Crystal; Symmetry; System; Theory; Remark; Cleavage energy [J/m2]
CdP2SnS6; R-3; sheet, 1 layer; DFT-r2SCAN; doubtful: it includes the strain energy of another functional's geometry; 0.03
orthorhombic TiOBr; Pmmn, #59; isolated sheet, 1 layer; r2SCAN+rVV10; doubtful; 0.23